crystal; space group; functional; result
cubic As3Yb4; -; r2SCAN+rVV10; "mean atoms-in-molecules (AIM) basin volume for Yb 16.8 Å^3; mean atoms-in-molecules (AIM) basin volume for As 32.5 Å^3"
cubic rubidium lithium rhodium fluoride Rb2LiRhF6; Fm-3m; r²SCAN; "mean atoms-in-molecules (AIM) basin volume for Rb 21.6 Å^3; mean atoms-in-molecules (AIM) basin volume for Li 3.3 Å^3; mean atoms-in-molecules (AIM) basin volume for Rh 11.6 Å^3; mean atoms-in-molecules (AIM) basin volume for F 13.4 Å^3"
rhombohedral rhodium platinum antimonide RhPt3Sb8; R-3; r²SCAN; "mean atoms-in-molecules (AIM) basin volume for Rh 19.5 Å^3; mean atoms-in-molecules (AIM) basin volume for Pt 22.9 Å^3; mean atoms-in-molecules (AIM) basin volume for Sb 23.1 Å^3"
orthorhombic Ca-Ag-Au compound Ca4AgAu3; Pmm2; r²SCAN; "mean atoms-in-molecules (AIM) basin volume for Ca 15.0 Å^3; mean atoms-in-molecules (AIM) basin volume for Ag 34.4 Å^3; mean atoms-in-molecules (AIM) basin volume for Au 36.6 Å^3"
monoclinic lanthanum cobalt gallium carbide La2Co2Ga2C; C2/m; r²SCAN; "mean atoms-in-molecules (AIM) basin volume for La 22.4 Å^3; mean atoms-in-molecules (AIM) basin volume for Co 15.4 Å^3; mean atoms-in-molecules (AIM) basin volume for Ga 21.1 Å^3; mean atoms-in-molecules (AIM) basin volume for C 13.3 Å^3"
tetragonal AsLaRu2Si; I4mm; r²SCAN; "mean atoms-in-molecules (AIM) basin volume for La 20.7 Å^3; mean atoms-in-molecules (AIM) basin volume for Ru 18.6 Å^3; mean atoms-in-molecules (AIM) basin volume for Si 14.2 Å^3; mean atoms-in-molecules (AIM) basin volume for As 18.9 Å^3"
rhombohedral BPPd6; R-3; r²SCAN; "mean atoms-in-molecules (AIM) basin volume for Pd 16.2 Å^3; mean atoms-in-molecules (AIM) basin volume for B 6.1 Å^3; mean atoms-in-molecules (AIM) basin volume for P 11.8 Å^3"
ScZrFeSi2; C2/m; r²SCAN; "mean atoms-in-molecules (AIM) basin volume for Sc 11.8 Å^3; mean atoms-in-molecules (AIM) basin volume for Zr 14.7 Å^3; mean atoms-in-molecules (AIM) basin volume for Fe 14.5 Å^3; mean atoms-in-molecules (AIM) basin volume for Si 20.6 Å^3"
tetragonal calcium palladium tin germanide Ca2Pd4Sn3Ge; P-4m2; r²SCAN; "mean atoms-in-molecules (AIM) basin volume for Ca 15.0 Å^3; mean atoms-in-molecules (AIM) basin volume for Pd 23.5 Å^3; mean atoms-in-molecules (AIM) basin volume for Sn 23.5 Å^3; mean atoms-in-molecules (AIM) basin volume for Ge 20.8 Å^3"
hexagonal titanium indium phosphide Ti6In2P; P-62m; r²SCAN; "mean atoms-in-molecules (AIM) basin volume for Ti 13.5 Å^3; mean atoms-in-molecules (AIM) basin volume for In 28.0 Å^3; mean atoms-in-molecules (AIM) basin volume for P 21.5 Å^3"
orthorhombic gadolinium rhodium boride Gd2Rh5B4; Fmmm; r²SCAN; "mean atoms-in-molecules (AIM) basin volume for Gd 16.5 Å^3; mean atoms-in-molecules (AIM) basin volume for Rh 16.4 Å^3; mean atoms-in-molecules (AIM) basin volume for B 8.7 Å^3"
tetragonal Y-Mg-Au compound Y4Mg3Au; P4/mmm; r²SCAN; "mean atoms-in-molecules (AIM) basin volume for Y 21.5 Å^3; mean atoms-in-molecules (AIM) basin volume for Mg 29.6 Å^3; mean atoms-in-molecules (AIM) basin volume for Au 35.9 Å^3"
Nb14VRu; P4/mmm; r²SCAN; "mean atoms-in-molecules (AIM) basin volume for Nb 17.5 Å^3; mean atoms-in-molecules (AIM) basin volume for V 14.0 Å^3; mean atoms-in-molecules (AIM) basin volume for Ru 20.7 Å^3"
rhombohedral Y-Fe-Co compound Y2Fe2Co15; R-3m; r²SCAN; "mean atoms-in-molecules (AIM) basin volume for Y 14.1 Å^3; mean atoms-in-molecules (AIM) basin volume for Fe 11.4 Å^3; mean atoms-in-molecules (AIM) basin volume for Co 12.7 Å^3"
orthorhombic Ca-In compound Ca2In; Pnma; r²SCAN; "mean atoms-in-molecules (AIM) basin volume for Ca 17.8 Å^3; mean atoms-in-molecules (AIM) basin volume for In 60.8 Å^3"
tetragonal francium calcium hydride Fr4Ca3H10; I4/mmm; r²SCAN; "mean atoms-in-molecules (AIM) basin volume for Fr 42.2 Å^3; mean atoms-in-molecules (AIM) basin volume for Ca 14.7 Å^3; mean atoms-in-molecules (AIM) basin volume for H 15.7 Å^3"
rhombohedral silver chromium diselenide; R-3m; r²SCAN; "mean atoms-in-molecules (AIM) basin volume for Ag 27.4 Å^3; mean atoms-in-molecules (AIM) basin volume for Cr 10.6 Å^3; mean atoms-in-molecules (AIM) basin volume for Se 26.6 Å^3"
orthorhombic CsGdS4Si; P2_12_12_1; r2SCAN+rVV10; "mean atoms-in-molecules (AIM) basin volume for Cs 38.1 Å^3; mean atoms-in-molecules (AIM) basin volume for Gd 16.8 Å^3; mean atoms-in-molecules (AIM) basin volume for Si 5.4 Å^3; mean atoms-in-molecules (AIM) basin volume for S 31.6 Å^3"
hexagonal manganese platinum germanide MnPtGe; P-6m2; r²SCAN; "mean atoms-in-molecules (AIM) basin volume for Mn 11.2 Å^3; mean atoms-in-molecules (AIM) basin volume for Pt 20.2 Å^3; mean atoms-in-molecules (AIM) basin volume for Ge 15.1 Å^3"
triclinic C12H11Cl2HgNOS; P-1; r2SCAN+rVV10; "mean atoms-in-molecules (AIM) basin volume for N 9.0 Å^3; mean atoms-in-molecules (AIM) basin volume for H 6.4 Å^3; mean atoms-in-molecules (AIM) basin volume for Hg 22.0 Å^3; mean atoms-in-molecules (AIM) basin volume for C 10.7 Å^3; mean atoms-in-molecules (AIM) basin volume for O 14.4 Å^3; mean atoms-in-molecules (AIM) basin volume for S 23.9 Å^3"
rhombohedral cesium uranium osmium oxide Cs2U3OsO12; R-3m; r²SCAN; "mean atoms-in-molecules (AIM) basin volume for Cs 40.5 Å^3; mean atoms-in-molecules (AIM) basin volume for U 14.7 Å^3; mean atoms-in-molecules (AIM) basin volume for Os 10.6 Å^3; mean atoms-in-molecules (AIM) basin volume for O 15.9 Å^3"
hexagonal lanthanum rhodium copper germanide La2RhCuGe2; P-6m2; r²SCAN; "mean atoms-in-molecules (AIM) basin volume for La 22.5 Å^3; mean atoms-in-molecules (AIM) basin volume for Rh 23.5 Å^3; mean atoms-in-molecules (AIM) basin volume for Cu 18.5 Å^3; mean atoms-in-molecules (AIM) basin volume for Ge 23.6 Å^3"
orthorhombic yttrium hafnium sulfide Y2HfS5; Cmcm; r2SCAN+rVV10; "mean atoms-in-molecules (AIM) basin volume for Y 14.7 Å^3; mean atoms-in-molecules (AIM) basin volume for Hf 12.8 Å^3; mean atoms-in-molecules (AIM) basin volume for S 33.0 Å^3"
cubic Zr-Co-Pd-In compound ZrCoPdIn; F-43m; r²SCAN; "mean atoms-in-molecules (AIM) basin volume for Zr 13.9 Å^3; mean atoms-in-molecules (AIM) basin volume for Co 15.8 Å^3; mean atoms-in-molecules (AIM) basin volume for Pd 20.2 Å^3; mean atoms-in-molecules (AIM) basin volume for In 17.9 Å^3"
triclinic lithium titanium vanadium oxide Li3TiV2O6; P-1; r2SCAN+U; "mean atoms-in-molecules (AIM) basin volume for Li 2.9 Å^3; mean atoms-in-molecules (AIM) basin volume for Ti 6.8 Å^3; mean atoms-in-molecules (AIM) basin volume for V 8.2 Å^3; mean atoms-in-molecules (AIM) basin volume for O 12.7 Å^3"
hexagonal Sc-Ni-In compound Sc3Ni2In3; P-62m; r²SCAN; "mean atoms-in-molecules (AIM) basin volume for Sc 11.6 Å^3; mean atoms-in-molecules (AIM) basin volume for Ni 20.0 Å^3; mean atoms-in-molecules (AIM) basin volume for In 25.6 Å^3"
C7H7BrN2O; P-1; r2SCAN+rVV10; "mean atoms-in-molecules (AIM) basin volume for C 9.1 Å^3; mean atoms-in-molecules (AIM) basin volume for H 5.2 Å^3; mean atoms-in-molecules (AIM) basin volume for O 20.2 Å^3; mean atoms-in-molecules (AIM) basin volume for N 12.4 Å^3; mean atoms-in-molecules (AIM) basin volume for Br 39.7 Å^3"
orthorhombic barium silver hafnium sulfide BaAg2HfS4; I222; r2SCAN+rVV10; "mean atoms-in-molecules (AIM) basin volume for Ag 21.0 Å^3; mean atoms-in-molecules (AIM) basin volume for Ba 26.9 Å^3; mean atoms-in-molecules (AIM) basin volume for Hf 14.2 Å^3; mean atoms-in-molecules (AIM) basin volume for S 28.5 Å^3"
tetragonal Ba2LaO8TaZn2; P4/mmm; r²SCAN; "mean atoms-in-molecules (AIM) basin volume for Ba 21.8 Å^3; mean atoms-in-molecules (AIM) basin volume for La 17.5 Å^3; mean atoms-in-molecules (AIM) basin volume for Zn 9.8 Å^3; mean atoms-in-molecules (AIM) basin volume for Ta 8.9 Å^3; mean atoms-in-molecules (AIM) basin volume for O 12.9 Å^3"
hexagonal iron platinum oxide FePt3O8; P6_3mc; r²SCAN; "mean atoms-in-molecules (AIM) basin volume for Fe 8.2 Å^3; mean atoms-in-molecules (AIM) basin volume for Pt 12.6 Å^3; mean atoms-in-molecules (AIM) basin volume for O 11.8 Å^3"
monoclinic BBiO12S3; C2/c; r²SCAN; "mean atoms-in-molecules (AIM) basin volume for Bi 16.5 Å^3; mean atoms-in-molecules (AIM) basin volume for B 1.1 Å^3; mean atoms-in-molecules (AIM) basin volume for S 3.4 Å^3; mean atoms-in-molecules (AIM) basin volume for O 15.0 Å^3"
CsRb2CdCl5; I4/mcm; r2SCAN+rVV10; "mean atoms-in-molecules (AIM) basin volume for Cs 38.0 Å^3; mean atoms-in-molecules (AIM) basin volume for Rb 26.9 Å^3; mean atoms-in-molecules (AIM) basin volume for Cd 19.5 Å^3; mean atoms-in-molecules (AIM) basin volume for Cl 34.6 Å^3"